Computed values

crystal	case	functional	¹⁷O A_iso [MHz]	¹⁷O dipolar hyperfine coupling T (A∥ = a_iso + 2T) [MHz]	¹⁷O quadrupolar coupling constant C_Q [MHz]	nuclear quadrupole coupling asymmetry η	net unpaired spin inside the atomic Voronoi polyhedron [electrons]	integrated s spin density inside the atomic PAW sphere [electrons]
monoclinic hafnium oxide	(Oᵢ–Sn_Hf) defect complex, charge +1, spin 1/2, about C1 symmetry, nucleus: O with 3 Hf at 2.07 to 2.13 Å and 1 O at 2.18 Å, 2.18 Å from the atom with the most spin	DFT-HSE06	-35.3	-35.5	-2.23	0.48	0.208	0.006